First-principles data

H-atom loss on electron ionization of gaseous InH2Cl (products: InHCl⁺ + H + 2 e⁻)
functional: r2SCAN-D4//ωB97X-D3(BJ)
remark: not checked against measurements
thermochemical threshold energy at 0 K: 10.30 eV

gas-phase dissociative electron attachment e⁻ + GeMeEt → GeMe + C2H5⁻
functional: PBE0-D3(BJ)//ωB97X-D3(BJ)
remark: not checked against measurements
thermochemical threshold energy at 0 K: 2.87 eV

gas-phase ion-pair formation e⁻ + InMe(SiMe3) → In(SiMe3)⁺ + CH3⁻ + e⁻
functional: CCSD(T)//ωB97X-D3(BJ)
remark: not checked against measurements
thermochemical threshold energy at 0 K: 7.71 eV

gas-phase dissociative electron attachment e⁻ + SiH2(iPr) → SiH2 + iPr⁻
functional: PBE0-D3(BJ)//ωB97X-D3(BJ)
remark: not checked against measurements
thermochemical threshold energy at 0 K: 2.95 eV

F-atom loss on electron ionization of gaseous AsHF (products: AsH⁺ + F + 2 e⁻)
functional: B2GP-PLYP-D3(BJ)//ωB97X-D3(BJ)
remark: not checked against measurements
thermochemical threshold energy at 0 K: 13.68 eV

the gas-phase dissociative ionization e⁻ + SnBr → Sn + Br⁺ + 2 e⁻
functional: CCSD(T)//ωB97X-D3(BJ)
remark: not checked against measurements; an atom's spin-orbit lowering may be too small
thermochemical threshold energy at 0 K: 14.96 eV

the gas-phase dissociative ionization e⁻ + SiF3(O2CH) → SiF2(O2CH) + F⁺ + 2 e⁻
functional: B2GP-PLYP-D3(BJ)//ωB97X-D3(BJ)
remark: not checked against measurements
thermochemical threshold energy at 0 K: 24.18 eV

polar dissociation of an isolated SiCl2(CO) molecule to SiCl(CO)⁺ and Cl⁻ by electron impact
functional: r2SCAN-D4//ωB97X-D3(BJ)
remark: not checked against measurements
thermochemical threshold energy at 0 K: 7.82 eV

the gas-phase ion-pair formation e⁻ + TaF3(OH) → TaF3⁺ + OH⁻ + e⁻
functional: CCSD(T)//ωB97X-D3(BJ)
remark: not checked against measurements
thermochemical threshold energy at 0 K: 11.14 eV

gas-phase ion-pair formation e⁻ + WCp(NO) → WCp⁺ + NO⁻ + e⁻
functional: B2GP-PLYP-D3(BJ)//ωB97X-D3(BJ)
remark: not checked against measurements; a ground state's spin is unsure
thermochemical threshold energy at 0 K: 9.92 eV

reaction La(OH)2(g) + e⁻ → La(OH)(g) + OH⁻(g)
functional: CCSD(T)//ωB97X-D3(BJ)
remark: not checked against measurements
thermochemical threshold energy at 0 K: 3.30 eV

gas-phase dissociative electron attachment e⁻ + SiMe2(OH) → SiMe2 + OH⁻
functional: PBE0-D3(BJ)//ωB97X-D3(BJ)
remark: not checked against measurements
thermochemical threshold energy at 0 K: 2.78 eV

gas-phase dissociative ionization e⁻ + BCl3(PMe3) → BCl2(PMe3) + Cl⁺ + 2 e⁻
functional: r2SCAN-D4//ωB97X-D3(BJ)
remark: not checked against measurements
thermochemical threshold energy at 0 K: 17.51 eV

gas-phase electron-impact reaction e + FeH2(CO) → FeH2⁺ + CO + 2e with rearrangement of the cation
functional: B2GP-PLYP-D3(BJ)//ωB97X-D3(BJ)
remark: not checked against measurements; a ground state's spin is unsure
thermochemical threshold energy at 0 K: 7.85 eV

gas-phase ion-pair formation e⁻ + Zn(OH)(dmap) → Zn(OH)⁻ + dmap⁺ (rearranged) + e⁻, dmap: 1-dimethylamino-2-propoxo
functional: ωB97M-V//ωB97X-D3(BJ)
remark: not checked against measurements
thermochemical threshold energy at 0 K: 7.44 eV

gas-phase dissociative ionization e⁻ + GaH2(NMe2) → GaH2⁺ + NMe2 + 2 e⁻
functional: B2GP-PLYP-D3(BJ)//ωB97X-D3(BJ)
remark: not checked against measurements
thermochemical threshold energy at 0 K: 10.47 eV

reaction TiCl2(NH2)2(g) + e⁻ → TiCl2(NH2)(g) + NH2⁻(g)
functional: B2GP-PLYP-D3(BJ)//ωB97X-D3(BJ)
remark: not checked against measurements
thermochemical threshold energy at 0 K: 2.89 eV

dissociative ionization of gaseous AlCl(NCO) into Al(NCO) + Cl⁺ + 2 e⁻ by electron impact
functional: r2SCAN-D4//ωB97X-D3(BJ)
remark: not checked against measurements
thermochemical threshold energy at 0 K: 16.42 eV

reaction ScCl3(C2H4)(g) + e⁻ → ScCl2(C2H4)⁻(g) + Cl(g)
functional: PBE0-D3(BJ)//ωB97X-D3(BJ)
remark: not checked against measurements
thermochemical threshold energy at 0 K: 2.50 eV

the gas-phase dissociative electron attachment e⁻ + MoF5(NH2) → MoF4(NH2)⁻ + F
functional: B2GP-PLYP-D3(BJ)//ωB97X-D3(BJ)
remark: not checked against measurements
thermochemical threshold energy at 0 K: 0.83 eV

reaction P(CF3)2(g) + e⁻ → P(CF3)(g) + CF3⁻(g)
functional: PBE0-D3(BJ)//ωB97X-D3(BJ)
remark: not checked against measurements
thermochemical threshold energy at 0 K: 1.17 eV

gas-phase dissociative electron attachment e⁻ + Co(CO)(NO)(CNMe) → Co(NO)(CNMe)⁻ + CO, CNMe: methyl isocyanide
functional: ωB97M-V//ωB97X-D3(BJ)
remark: not checked against measurements; spin-contaminated
thermochemical threshold energy at 0 K: 0.21 eV

electron-attachment-induced cleavage of vapor-phase GeHF2 into neutral GeF2 and the atomic hydrogen anion
functional: ωB97M-V//ωB97X-D3(BJ)
remark: not checked against measurements
thermochemical threshold energy at 0 K: 0.17 eV

the gas-phase ion-pair formation e⁻ + Si2H5Cl → SiH2Cl⁻ + SiH3⁺ + e⁻, parent molecule: chlorodisilane
functional: CCSD(T)//ωB97X-D3(BJ)
remark: not checked against measurements
thermochemical threshold energy at 0 K: 9.49 eV